Q: What does DFT (PBEsol) give for Ru3Pd4 (C2/m)?
A: The density of states within about 0.4 eV of the Fermi energy is 1.204 states/eV per atom, the VRH shear modulus G is 124.2 GPa, the Hill-averaged Young's modulus is 320.4 GPa, the highest Γ-point phonon frequency of the simulation cell is 237.9 cm⁻¹, the ν_H is 0.290 and the longitudinal sound speed in the polycrystalline material is 5.832 km/s.

Task: estimate the r2SCAN meta-GGA result for In2Al2SeS3 (#8).
Answer: density of states within about 0.4 eV of the Fermi energy 0.065 states/eV per atom

Task: estimate the mBEEF result for TiPdGe (#189).
Answer: density of states within about 0.4 eV of the Fermi energy 0.570 states/eV per atom

Q: What does HSE06 hybrid DFT give for W2Mo5CrN8 (P3m1)?
A: The density of states within about 0.4 eV of the Fermi energy is 0.337 states/eV per atom.